DFT results

## IrO₂ [P4₂/mnm], Rh(O)
r2SCAN results
partial charge on rhodium from Bader analysis: 0.46 e
local magnetic moment on Rh: 0.78 Bohr magnetons
Ω_rel: 11.1 Å3
d_min(Rh-Ir): 2.24 Å
d_min(Rh-O): 2.25 Å

## Ta4N5 [I4/m], Rh on Ta's site
r2SCAN results
partial charge on rhodium from Bader analysis: 0.61 e
local magnetic moment on Rh: 1.26 Bohr magnetons
Ω_rel: 2.7 Å3
d_min(Rh-N): 2.14 Å
d_min(Rh-Ta): 2.71 Å

## Rh interstitial in a-CaMgSi₂O₆, charge state +3, averaged over the lowest-energy site in each cell
r2SCAN results
remark: a learned potential made the glass
Bader partial charge of rhodium: 1.32 e
net spin moment: 0.0 Bohr magnetons

## Rh interstitial in a-Nb₂O₅, charge state +1, averaged over the lowest-energy site in each cell
r2SCAN results
remark: a learned potential made the glass
Bader partial charge of rhodium: 0.76 e
net spin moment: 0.0 Bohr magnetons

## TaN [P6̄2m], vacancy-assisted Rh migration, replacing tantalum, with a tantalum-site vacancy as its partner
r2SCAN results
net atomic charge of Rh from Bader analysis, lowest-energy state: -0.07 e
magnetic moment of Rh in the lowest-energy state: 0 Bohr magnetons
ground-state relaxation volume: -3.6 Å3
minimum Rh-N distance in the ground state: 2.08 Å
minimum Rh-Ta distance in the ground state: 2.46 Å

## adsorbate-free Rh(111), surface Rh atom (bonded to 9 Rh, and to Cl of the adsorbate; level with the adsorbate-free surface's top heavy atom; one of 5 alike) beside reacted GaCl3 (split into ClGa (on Rh) and 2 × Cl (on Rh)), at a coverage of 1.01/nm²
r²SCAN on r²SCAN+rVV10 geometries results
remark: other products may be lower
atoms-in-molecules (AIM) charge on Rh in the ground state: 0.07 e
Bader charge on core-ionised Rh, counting the hole's positive charge: -0.05 e
highest minus lowest initial-state Rh 3d5/2 core-level shift (CLS) among like atoms: 0.11 eV

## TiAlN2 [I41/amd], Rh migration by the vacancy mechanism, an ordered alloy, on N's site, paired with a vacancy of N
r2SCAN results
Bader charge on Rh at the saddle point: -1.86 e
local magnetic moment on Rh in the transition state: 0 Bohr magnetons
relaxation volume at the saddle point: 21.0 Å3
shortest Rh-N interatomic distance at the saddle point: 2.07 Å
shortest Rh-Ti interatomic distance at the saddle point: 2.21 Å
shortest Rh-Al interatomic distance at the saddle point: 2.21 Å

## extra Rh atom in densified amorphous SiO₂, charge state -1, averaged over the lowest-energy site in each cell
r2SCAN results
remark: the glass is a bond-switching model
Bader partial charge of rhodium: -0.54 e
net spin moment: 0.0 Bohr magnetons

## Mo₂C [Pbcn], Rh(C)
r2SCAN results
partial charge on rhodium from Bader analysis: -0.97 e
local magnetic moment on Rh: 0 Bohr magnetons
Ω_rel: 13.6 Å3
d_min(Rh-Mo): 2.28 Å

## Nb₂N [P3̄1m], Rh(Nb)
r2SCAN results
partial charge on rhodium from Bader analysis: -0.46 e
local magnetic moment on Rh: 0 Bohr magnetons
Ω_rel: -1.7 Å3
d_min(Rh-N): 2.08 Å

## MoP [P6̄m2], vacancy-assisted Rh migration, replacing molybdenum, with a molybdenum-site vacancy as its partner
r2SCAN results
net atomic charge of Rh from Bader analysis, lowest-energy state: -0.06 e
magnetic moment of Rh in the lowest-energy state: 0 Bohr magnetons
ground-state relaxation volume: -2.9 Å3
minimum Rh-P distance in the ground state: 2.46 Å
minimum Rh-Mo distance in the ground state: 3.15 Å

## Ta5N6 [P63/mcm], Rh on N's site
r2SCAN results
partial charge on rhodium from Bader analysis: -0.59 e
local magnetic moment on Rh: 0 Bohr magnetons
Ω_rel: 6.4 Å3
d_min(Rh-N): 2.42 Å
d_min(Rh-Ta): 2.48 Å

## Ti₂AlC [P6₃/mmc], vacancy-assisted Rh migration, replacing aluminum, with an aluminum-site vacancy as its partner
r2SCAN results
net atomic charge of Rh from Bader analysis, lowest-energy state: -2.44 e
magnetic moment of Rh in the lowest-energy state: 0 Bohr magnetons
ground-state relaxation volume: -3.7 Å3
minimum Rh-Al distance in the ground state: 2.54 Å
minimum Rh-Ti distance in the ground state: 2.72 Å

## Rh interstitial in a-Ge₂As₃Se₅, charge state +2, averaged over the lowest-energy site in each cell
r2SCAN results
remark: a learned potential made the glass; the guest binds to a flaw of the glass in some cells; charge or spin leaves the guest in some cells; an electronic state is unsure
Bader partial charge of rhodium: 0.07 e
net spin moment: 1 Bohr magnetons